PET-OMat-S (machine-learned potential) run on In2N7Sc3Y2 in R3m, no. 160 finished: lowest optical phonon at the zone centre (negative if imaginary) = 59.96 cm⁻¹
DFT-PBEsol run on ordered Cd0.2Zn0.8Te in P3m1, no. 156, +1% (0001) biaxial strain finished: lowest optical phonon at the zone centre (negative if imaginary) = 15.31 cm⁻¹
DFT-HSE06 run on Al2CaZn in R-3m, no. 166 finished: lowest optical phonon at the zone centre (negative if imaginary) = 53.71 cm⁻¹
DFT-r2SCAN run on Nb2Pt in P4/nmm, no. 129 finished: lowest optical phonon at the zone centre (negative if imaginary) = 71.65 cm⁻¹
r2SCAN+D3(BJ) run on montroydite (HgO) in Pnma, +1% biaxial strain in the (001) plane finished: lowest optical phonon at the zone centre (negative if imaginary) = 36.86 cm⁻¹
DFT-HSE06 run on BNiRh2Y in P4/mmm, no. 123, uniaxially strained by -1% along [100] finished: lowest optical phonon at the zone centre (negative if imaginary) = 109.5 cm⁻¹
DFT-r2SCAN run on Al2NOSc4Zr2 in I4/mmm, no. 139 finished: lowest optical phonon at the zone centre (negative if imaginary) = 93.97 cm⁻¹
DFT-PBEsol run on ordered Ge0.25Si0.75 in P-4m2, no. 115, under 1 GPa pressure finished: lowest optical phonon at the zone centre (negative if imaginary) = 112.6 cm⁻¹, mean lattice thermal conductivity at 300 K = 72.64 W/(m K), lattice thermal conductivity across the c axis at 300 K = 76.22 W/(m K), mean lattice thermal conductivity at 300 K with a single isotope of each element = 80.08 W/(m K) [experiment: Ge0.25Si0.75 (alloy, amorphous): thermal conductivity = 0.76 W/(m K) (film, differential 3-omega), thermal conductivity = 0.76 W/(m K) (298 K, cross-plane, sputtered film)]
HISS run on LiYSSe in R3m finished: lowest optical phonon at the zone centre (negative if imaginary) = 133.3 cm⁻¹
DFT-PBEsol run on Sb2AlAs3 in P-3m1 finished: lowest optical phonon at the zone centre (negative if imaginary) = 21.57 cm⁻¹
DFT-PBEsol run on OS7Si4 in P1, no. 1 finished: lowest optical phonon at the zone centre (negative if imaginary) = 58.04 cm⁻¹
DFT-HSE06 run on AlGa3N2P2 in P3m1, no. 156, using the Ga3AlN2As2 cell parameters finished: lowest optical phonon at the zone centre (negative if imaginary) = 72.55 cm⁻¹
DFT-PBEsol run on CoTi2 in I4/mcm, no. 140 finished: lowest optical phonon at the zone centre (negative if imaginary) = 124.9 cm⁻¹
DFT-HSE06 run on N3Sn2Y in P-3m1, no. 164 finished: lowest optical phonon at the zone centre (negative if imaginary) = -697.4 cm⁻¹
DFT-HSE06 run on Al2In2NP3 in Pmm2, no. 25, uniaxially strained by +3% along [010] finished: lowest optical phonon at the zone centre (negative if imaginary) = 73.82 cm⁻¹
DFT-PBEsol run on ordered MgS0.5Te0.5 in P3m1, no. 156, under 4 GPa pressure finished: lowest optical phonon at the zone centre (negative if imaginary) = 52.35 cm⁻¹